titanium nitride (space group Fm-3m), ordered alloy with Mn substituting for 1 of 8 Ti atoms, neutral Ti7MnN8 cell of symmetry Fm-3m, in tension along [100], other stresses relaxed / DFT-r2SCAN / total magnetisation of a 16-atom cell strained 12.5% in tension 3.5 Bohr magnetons / total magnetisation of a 16-atom cell strained 15% in tension 3.3 Bohr magnetons / total magnetisation of a 16-atom cell strained 17.5% in tension 3.11 Bohr magnetons / total magnetisation of a 16-atom cell strained 20% in tension 2.99 Bohr magnetons